{"formula": "interstitial H in amorphous In-Ga-Zn oxide (In:Ga:Zn = 1:1:2)", "case": "charge -1, with H bonded to Zn at 1.62 Å, Zn at 1.69 Å, and 2.57 Å from the nearest O", "xc": "r2SCAN meta-GGA", "remark": "a learned potential made the glass; this method's wavenumbers just missed their lab check", "highest harmonic wavenumber of H [cm-1]": 1632, "Bader charge of H [e]": -0.42}
{"formula": "ring opening of adsorbed cyclo[C(O)CCHCHCH] to CHCHCHCCO* on Cu(111)", "xc": "r2SCAN+rVV10//rev-vdW-DF2", "remark": "not checked against measurements", "reaction energy (each species adsorbed separately) [eV]": 0.66}
{"formula": "the gas-phase dissociative ionization e⁻ + NHSiMe3 → (CH3)2SiNH + CH3⁺ + 2 e⁻", "case": "parent molecule: trimethylsilylaminyl radical", "xc": "PBE0-D3(BJ)//ωB97X-D3(BJ)", "remark": "not checked against measurements", "thermochemical threshold energy at 0 K [eV]": 11.86}
{"formula": "Al atom inserted into amorphous MgSiO₃", "case": "averaged over cells with only the lowest-energy site of each counted", "xc": "DD-PBE0 on r2SCAN geometries", "remark": "not checked against measurements; a learned potential made the glass; charge or spin leaves the guest in some cells; an electronic state is unsure", "transition level above valence band (+1/0) [eV]": 6.57}
{"formula": "TS2 structure on the Si–O cleavage pathway of Si(OSiH₃)F₂-OSiH₃ (a molecular model of SiO₂) reacting with HF in water", "case": "4 further explicit waters, etchant at 1 mol/L, associative path; at this point: Si-O forms", "xc": "ωB97M-V/SMD//B3LYP-D4", "Si-O Wiberg bond order (bond to the leaving group)": 0.63, "intrinsic atomic orbital charge on the central Si [e]": 1.97, "intrinsic atomic orbital charge on the leaving O [e]": -1.00, "Si-O Wiberg bond order (forming bond)": 0.08}
{"formula": "monoclinic Ga₂O₃", "case": "vacancy-C pair (VO–CO), charge +1, spin 1/2, on the O site with 3 Ga at a mean 1.91 Å and the O site with 4 Ga at a mean 2.01 Å, about Cs symmetry, nucleus: Ga with 4 O at 1.88 to 2.17 Å and 1 C at 1.91 Å, 1.91 Å from the atom with the most spin, mean of 2 alike", "xc": "HSE06 hybrid DFT", "remark": "this charge is never the stable one; the isotropic part lacks core polarization", "principal ⁶⁹Ga hyperfine value (smallest in size) [MHz]": -195, "principal ⁶⁹Ga hyperfine value (middle in size) [MHz]": -205, "principal ⁶⁹Ga hyperfine value (largest in size) [MHz]": -210}
{"formula": "shorted BaTiO₃ FeCAP (P4mm phase, (001) orientation) with SrO-terminated SrVO₃(001) on both sides", "case": "thickness 17 cation planes, terminated by TiO₂, SrVO₃ in the cubic perovskite structure strained to match the ferroelectric, abrupt junctions, single-domain state", "xc": "RPBE on r2SCAN+rVV10 geometries", "remark": "not checked against measurements; sensitive to spin; carriers spilled into the film in r2SCAN+rVV10, so barriers and fields reflect a pinned band edge, not the interface", "out-of-plane electric field in the film (negative if it opposes the polarization) [MV/cm]": -1.7}
{"formula": "diamond cubic Si", "sg": "No. 227", "case": "substitutional Li dopant (LiSi), defect conc. 1E20/cm3, q = -1, 2 unpaired e⁻, excl. free-carrier scattering", "xc": "r2SCAN + T-matrix and Boltzmann transport", "remark": "this method missed its lab check on dopants that give free carriers; leaves out scattering by the defect's spin or reorientation; rough, as its electronic state depends on the k-points; rough, as an atom is too loosely held to be harmonic", "mean phonon-defect scattering rate (1 THz) [ns⁻¹]": 9.8, "mean phonon-defect scattering rate (1.5 THz) [ns⁻¹]": 22, "mean phonon-defect scattering rate (2 THz) [ns⁻¹]": 39, "mean phonon-defect scattering rate (3 THz) [ns⁻¹]": 290, "mean phonon-defect scattering rate (4 THz) [ns⁻¹]": 150, "mean phonon-defect scattering rate (6 THz) [ns⁻¹]": 150}
{"formula": "Si–Ge bond-breaking step for Si(OSiH₃)(GeH₃)₂-GeH₃ + HF₂⁻ in aqueous solution (cluster model of the SiGe underlying the native oxide)", "case": "3 additional explicit water molecules, 1 M etchant, associative mechanism", "xc": "PBE0-D3(BJ)/SMD//B3LYP-D4", "remark": "this method missed its lab check; rough, as its top isn't a saddle; ωB97M-V's barriers for Ge and SiGe are far above those from measured etch rates", "Gibbs energy barrier at 25 °C (largest rise from the reactants or any minimum reached first) [kJ/mol]": 72.7, "log10 of the Eyring rate per bond in s⁻¹ (25 °C, 1 mol/L of etchant)": 0.1}
{"formula": "O in-diffusion at Si-terminated TaSi₂(101̄2)", "case": "θ_O = 1.0 atoms/nm², lowest surface minimum → lowest subsurface minimum ≤ 2.15 Å deep", "xc": "BEEF-vdW on rescaled rev-vdW-DF2 geometries", "remark": "not checked against measurements; a lower route may have been missed", "overall barrier (without zero-point energy) [eV]": 3.31}
{"formula": "amorphous In-Ga-Zn oxide (In:Ga:Zn = 3:1:1)", "case": "In atom (bonded to 6 O; 3.54 Å from the defect) at an O vacancy (charge 0; the missing O was bonded to 3 In and 1 Ga; nearest metals In at 1.7 Å, Ga at 1.7 Å, In at 2.6 Å, In at 2.8 Å and In at 3.5 Å)", "xc": "LAK on r2SCAN geometries", "remark": "such values missed their lab check, which had only other elements; a learned potential made the glass", "quadrupole coupling C_Q of ¹¹⁵In [MHz]": -146}
{"formula": "a-SiO₂ with a surface OH coverage of 4.1 per nm²", "case": "reaction O-H* + WCl5 → O-WCl4* + HCl at a full inhibitor layer of (dimethylamino)trimethylsilane (bound by SiMe3(NMe2) + H* → SiC3H9* + C2H7N; 2.8 per nm²), A = 1.45 nm², P = 10 Pa", "xc": "transition-state theory on HSE06-D3(BJ)//r2SCAN+rVV10", "remark": "not checked against measurements; one patch of a glass that a learned potential made; the slab has a lower form; with estimated vibrations", "log10 of the net rate per site in s⁻¹, ignoring competing reactions (250 °C)": -16.3, "log10 of the net rate per site in s⁻¹, ignoring competing reactions (400 °C)": -12.7, "log10 of the net rate per site in s⁻¹, ignoring competing reactions (550 °C)": -10.4}
{"formula": "free-standing ZrO₂ slab (parent phase: polar orthorhombic Pca21, orientation: (111), cation layers: 5)", "case": "bulk P along [001], H₂O surface density of 6 per 46 Å² on each of the two faces", "xc": "r2SCAN on r2SCAN+rVV10 geometries", "remark": "not checked against measurements", "energy of the crystal that it was cut from relative to the bulk monoclinic (P21/c) phase [meV per cation]": 50.0}
{"formula": "ordered Sc₀.₁₂₅Al₀.₈₇₅N", "sg": "No. 8", "case": "C replacing Al (CAl), ordered-alloy cell, site 2a, N coordination number 4, mean interatomic distance to these N atoms 1.91 Å", "xc": "DD-RSH-CAM", "distance from the C atom to its nearest neighbour, N (charge -3) [Å]": 1.29, "displacement of the C atom from the lattice site (charge -3) [Å]": 1.52}
{"formula": "MgCu2-type Al₂Ca", "case": "geometry optimized at the r²SCAN level", "xc": "r2SCAN + Boltzmann transport with a constant mean free path", "remark": "not checked against measurements", "transverse orbital magnetoresistance Δρ/ρ (averaged over three axes, with field times mean free path at 100 T nm) [%]": 1.6, "transverse orbital magnetoresistance Δρ/ρ (averaged over three axes, with field times mean free path at 1000 T nm) [%]": 46, "longitudinal orbital magnetoresistance Δρ/ρ (averaged over three axes, with field times mean free path at 100 T nm) [%]": 0.69, "longitudinal orbital magnetoresistance Δρ/ρ (averaged over three axes, with field times mean free path at 1000 T nm) [%]": 13}
{"formula": "reaction Ru(C2H5)Cp(CO)2* → Ru(cyclo[CCHCHCHCH])(C2H5)(CO)2* + H* on Ru(0001) precovered with 3.8 NH per nm²", "case": "supercell area of 1.59 nm²", "xc": "harmonic transition-state theory on optB88-vdW//rev-vdW-DF2", "remark": "the same calculation in rev-vdW-DF2 missed its lab check on clean surfaces' barriers; the barrier may be too high, as the path starts above the reactants' lowest state; may be too fast, as any rise to the separated fragments isn't counted", "log10 of the forward rate constant in s⁻¹ (200 °C)": 7.5, "log10 of the forward rate constant in s⁻¹ (300 °C)": 8.4, "log10 of the forward rate constant in s⁻¹ (400 °C)": 9.1, "log10 of the reaction probability per collision from the gas (300 °C, if the layer doesn't block it)": 0.0}